Simulation summary

At the HSE06 level, the H(i)–Ag(Si) center in Si (charge 0, spin 1, about C3v symmetry, nucleus: Si with 3 Si at 2.32 to 2.33 Å and 1 Ag at 2.44 Å, with the most spin, mean of 3 alike) (remark: not fully relaxed; the isotropic part lacks core polarization) shows a ²⁹Si a_iso of -44.2 MHz and an anisotropic part b of the silicon-29 hyperfine interaction (where A∥ = a + 2b) of -19.0 MHz.